DFT results

## antipolar o-Hf0.5Zr0.5O2 (Pbca) doped with 3.12 cat.% La and with F on 1.56% of the anion sites, stress-free, one quasi-random Zr16Hf15LaO63F cell
r2SCAN+rVV10 results
effective coordination number of La: 6.9
mean bond length of La: 2.361 Å
effective coordination number of Hf: 6.8
mean bond length of Hf: 2.138 Å
effective coordination number of Zr: 6.8
mean bond length of Zr: 2.149 Å

## non-polar orthorhombic (Pbcn) HfO2 with La on 12.5% of the cation sites and compensating vacancies on 3.12% of the O sites, with the dopants clustered on neighbouring sites, stress-free, Hf28La4O62 cell
r2SCAN+rVV10 results
effective coordination number of La: 5.3
mean bond length of La: 2.343 Å
effective coordination number of Hf: 5.8
mean bond length of Hf: 2.087 Å
effective coordination number of O: 2.9
mean bond length of O: 2.099 Å